Zn$_{7}$CaBa$_{8}$As$_{8}$F$_{8}$ (I$\bar{4}$m2, tetragonal) | DFT (r2SCAN) | mean sound velocity (Debye average) 2.51 km s⁻¹ | longitudinal sound velocity along the fastest direction 4.31 km s⁻¹ | min. single-crystal sound speed (all directions) 1.92 km s⁻¹ | Z$_{ac}$ (polycrystalline) 22.2 MRayl | κ$_{min}$ (Cahill, 300 K) 0.57 W m-1 K-1
Ru$_{8}$MgSr$_{7}$F$_{48}$ (P1, triclinic) | DFT (r2SCAN) | mean sound velocity (Debye average) 2.19 km s⁻¹ | longitudinal sound velocity along the fastest direction 4.49 km s⁻¹ | min. single-crystal sound speed (all directions) 1.59 km s⁻¹ | Z$_{ac}$ (polycrystalline) 16.3 MRayl | κ$_{min}$ (Cahill, 300 K) 0.71 W m-1 K-1
stannite-type SnHgCu$_{2}$Se$_{4}$ | r2SCAN+rVV10 | mean sound velocity (Debye average) 1.99 km s⁻¹ | longitudinal sound velocity along the fastest direction 3.97 km s⁻¹ | min. single-crystal sound speed (all directions) 1.37 km s⁻¹ | Z$_{ac}$ (polycrystalline) 24.4 MRayl | κ$_{min}$ (Cahill, 300 K) 0.47 W m-1 K-1
D019 AlLa$_{3}$ | DFT (r2SCAN) (remark: metallic, and in good metals electrons carry most of the heat) | mean sound velocity (Debye average) 2.05 km s⁻¹ | longitudinal sound velocity along the fastest direction 3.52 km s⁻¹ | min. single-crystal sound speed (all directions) 1.65 km s⁻¹ | Z$_{ac}$ (polycrystalline) 19.8 MRayl | κ$_{min}$ (Cahill, 300 K) 0.38 W m-1 K-1
Mn$_{2}$BaO$_{4}$ (P2$_{1}$/m, monoclinic) | r2SCAN+rVV10 | mean sound velocity (Debye average) 2.99 km s⁻¹ | longitudinal sound velocity along the fastest direction 7.26 km s⁻¹ | min. single-crystal sound speed (all directions) 1.93 km s⁻¹ | Z$_{ac}$ (polycrystalline) 29.4 MRayl | κ$_{min}$ (Cahill, 300 K) 0.94 W m-1 K-1
Ta$_{3}$Tb$_{2}$Si$_{4}$ (P2$_{1}$/c, monoclinic) | DFT (r2SCAN) (remark: metallic, and in good metals electrons carry most of the heat) | mean sound velocity (Debye average) 3.60 km s⁻¹ | longitudinal sound velocity along the fastest direction 5.66 km s⁻¹ | min. single-crystal sound speed (all directions) 3.03 km s⁻¹ | Z$_{ac}$ (polycrystalline) 55.0 MRayl | κ$_{min}$ (Cahill, 300 K) 0.88 W m-1 K-1
Be$_{7}$ZnAg$_{16}$Ge$_{8}$S$_{32}$ (I$\bar{4}$, tetragonal) | DFT (r2SCAN) | mean sound velocity (Debye average) 2.44 km s⁻¹ | longitudinal sound velocity along the fastest direction 5.07 km s⁻¹ | min. single-crystal sound speed (all directions) 1.78 km s⁻¹ | Z$_{ac}$ (polycrystalline) 21.1 MRayl | κ$_{min}$ (Cahill, 300 K) 0.64 W m-1 K-1
Y2ZrN (Immm) | r2SCAN+rVV10 (remark: metallic, and in good metals electrons carry most of the heat) | mean sound velocity (Debye average) 2.43 km s⁻¹ | longitudinal sound velocity along the fastest direction 6.80 km s⁻¹ | min. single-crystal sound speed (all directions) 0.64 km s⁻¹ | Z$_{ac}$ (polycrystalline) 25.7 MRayl | κ$_{min}$ (Cahill, 300 K) 0.63 W m-1 K-1
Al$_{7}$MnCu$_{8}$O$_{16}$ (C2/m, monoclinic) | DFT (r2SCAN) | mean sound velocity (Debye average) 4.24 km s⁻¹ | longitudinal sound velocity along the fastest direction 10.52 km s⁻¹ | min. single-crystal sound speed (all directions) 2.73 km s⁻¹ | Z$_{ac}$ (polycrystalline) 38.9 MRayl | κ$_{min}$ (Cahill, 300 K) 1.40 W m-1 K-1
InKTe$_{2}$ (I4/mcm, tetragonal) | r2SCAN+rVV10 | mean sound velocity (Debye average) 1.83 km s⁻¹ | longitudinal sound velocity along the fastest direction 3.49 km s⁻¹ | min. single-crystal sound speed (all directions) 1.49 km s⁻¹ | Z$_{ac}$ (polycrystalline) 14.2 MRayl | κ$_{min}$ (Cahill, 300 K) 0.32 W m-1 K-1
Ti$_{8}$GeSi$_{7}$ (P$\bar{1}$, triclinic) | DFT (r2SCAN) (remark: metallic, and in good metals electrons carry most of the heat) | mean sound velocity (Debye average) 5.21 km s⁻¹ | longitudinal sound velocity along the fastest direction 8.60 km s⁻¹ | min. single-crystal sound speed (all directions) 3.91 km s⁻¹ | Z$_{ac}$ (polycrystalline) 36.2 MRayl | κ$_{min}$ (Cahill, 300 K) 1.25 W m-1 K-1
Cs2HgGeTe4 (I-42m) | r2SCAN+rVV10 | mean sound velocity (Debye average) 1.39 km s⁻¹ | longitudinal sound velocity along the fastest direction 3.05 km s⁻¹ | min. single-crystal sound speed (all directions) 1.03 km s⁻¹ | Z$_{ac}$ (polycrystalline) 13.5 MRayl | κ$_{min}$ (Cahill, 300 K) 0.24 W m-1 K-1
FeK$_{2}$F$_{5}$ (C2/m, monoclinic) | r2SCAN+U | mean sound velocity (Debye average) 2.95 km s⁻¹ | longitudinal sound velocity along the fastest direction 5.10 km s⁻¹ | min. single-crystal sound speed (all directions) 2.51 km s⁻¹ | Z$_{ac}$ (polycrystalline) 15.0 MRayl | κ$_{min}$ (Cahill, 300 K) 0.84 W m-1 K-1
ZrLu$_{2}$O$_{5}$ (Cmcm, orthorhombic) | DFT (r2SCAN) | mean sound velocity (Debye average) 3.13 km s⁻¹ | longitudinal sound velocity along the fastest direction 6.16 km s⁻¹ | min. single-crystal sound speed (all directions) 1.72 km s⁻¹ | Z$_{ac}$ (polycrystalline) 41.3 MRayl | κ$_{min}$ (Cahill, 300 K) 0.92 W m-1 K-1
Y27PN26 (Fm-3m) | DFT (r2SCAN) | mean sound velocity (Debye average) 5.10 km s⁻¹ | longitudinal sound velocity along the fastest direction 7.56 km s⁻¹ | min. single-crystal sound speed (all directions) 4.57 km s⁻¹ | Z$_{ac}$ (polycrystalline) 43.3 MRayl | κ$_{min}$ (Cahill, 300 K) 1.23 W m-1 K-1
CsCl-type CdGd (Pm$\bar{3}$m, cubic) | DFT (r2SCAN) (remark: metallic, and in good metals electrons carry most of the heat) | mean sound velocity (Debye average) 1.88 km s⁻¹ | longitudinal sound velocity along the fastest direction 3.66 km s⁻¹ | min. single-crystal sound speed (all directions) 1.19 km s⁻¹ | Z$_{ac}$ (polycrystalline) 27.7 MRayl | κ$_{min}$ (Cahill, 300 K) 0.41 W m-1 K-1